Crystal  Symmetry  System  measured  Functional  Remark  Result
trigonal Li2TiAs2  P-3m1, no. 164  -  -  G0W0@r2SCAN  -  inelastic lifetime τ of 2 eV electrons in the G0W0 approximation 3.8 fs; single-shot GW inelastic MFP of excited electrons at 2 eV 0.9 nm; single-shot GW inelastic MFP of excited electrons at 5 eV 1.08 nm; quasihole lifetime at 2 eV from one-shot GW 6.4 fs; hot-hole inelastic mean free path λ_h at 2 eV from one-shot GW 2.4 nm
tetragonal K3Ta(O2)4 (potassium tetraperoxotantalate(V))  I-42m, no. 121  (213) surface  -  r2SCAN  may be polar  surface energy per unit area 0.45 J/m^2
Zr2N2Po  P63/mmc  -  -  r2SCAN  without scattering by electrons; metallic, and in good metals electrons carry most of the heat; the lattice part leaves out scattering by electrons, so may be too high  κ_L along a at room temperature (BTE, r2SCAN) 14.09 W m⁻¹ K⁻¹; BTE-calculated b-direction phonon thermal conductivity κ_ph at room temperature in r2SCAN 14.09 W m⁻¹ K⁻¹; c-axis lattice thermal conductivity at room temperature from the Boltzmann transport equation with r2SCAN 5.78 W m⁻¹ K⁻¹; direction-averaged phonon thermal conductivity of the isotopically pure crystal at room temperature from the Boltzmann transport equation with r2SCAN 11.50 W m⁻¹ K⁻¹; lattice thermal conductivity along the most conductive direction at room temperature (BTE, r2SCAN) 14.09 W m⁻¹ K⁻¹
cubic Mg2Ir6B  Fm-3m, no. 225  -  -  PBEsol  -  formation energy from the elements -0.23 eV/atom
Ba4Zr3TiO12  P4/mmm  -  -  r2SCAN with the gap of HSE06, with independent particles  -  largest principal static electronic refractive index n(0) 2.10; WDD single-effective-oscillator energy E_o 8.7 eV
Ca7Tl2AlO2  Amm2  -  -  vdW-DF-cx  -  cell volume per atom 22.6 Å³/atom
tetragonal BiGa2S4  P4/nnc, no. 126  temperature: 600, bands: hse06, doping: 19  -  Boltzmann transport at a constant relaxation time (r2SCAN's bands fitted to HSE06's, without spin-orbit coupling)  -  thermopower at n = 10¹⁹ cm⁻³ and T = 600 K within the constant scattering time approximation -572 uV/K; electron inertial (conductivity) effective mass at 600 K for n = 10¹⁹ cm⁻³ 3.57 mₑ; n-type complexity factor N_v*K* at 600 K and n = 10¹⁹ cm⁻³ 1.3; (S²σ)_max for electron doping (CRTA, τ = 10 fs, T = 600 K) 21.5 μW/(cm K²); n-type PF_max (best axis, 600 K, τ = 10 fs) 29.6 μW/(cm K²); peak σS² along the most favorable axis relative to σS² along the least favorable axis at equal n-type doping (600 K) 1.7
tetragonal YHf4N4  I4/m, no. 87  -  -  r2SCAN  -  cell volume per atom 13.5 Å³/atom
tetragonal ordered Ag2Te0.5Se2.5  I4/m, no. 87  -  -  Boltzmann equation in r2SCAN+rVV10  -  average phonon linewidth-to-frequency ratio at room temperature from the Boltzmann transport equation with r2SCAN 13.18 %
orthorhombic NiSO4 (nickel sulphate)  Cmcm, no. 63  -  density 4.01 g/cm³ (orthorhombic, 298 K)  r2SCAN+U+rVV10  -  theoretical density 4.07 g cm⁻³; E_compound − E_competing phases -118 meV atom⁻¹
MgRh2S4  Fd-3m  -  -  HSE06  -  calculated band gap 2.17 eV
monoclinic Mg2Ge2AsP3  C2, no. 5  -  -  r2SCAN  -  shear elastic modulus 34 GPa; Young's modulus E 87 GPa
cubic NiSbAs  P2_13, no. 198  -  -  r2SCAN+rVV10  -  formation energy from the elements -0.22 eV/atom
Y4PtZn  F-43m  -  -  r2SCAN  -  shear elastic modulus 28 GPa; Young's modulus E 72 GPa
tetragonal CuPN2  I-42d, no. 122  -  -  derived from AMSET without the carriers' screening of phonons (r2SCAN's bands fitted to HSE06's, with spin-orbit coupling), and from the phonons' Boltzmann equation (r2SCAN+rVV10)  -  dimensionless figure of merit at 900 K, optimized over hole concentration, with the phonon thermal conductivity scaled from 300 K 0.15
Ti2Zn3Al3  P4mm  spin-orbit: if heavy  -  anisotropic Eliashberg theory in r2SCAN  -  anisotropic Eliashberg T_c (r2SCAN, with any spin-orbit correction) 0.0 K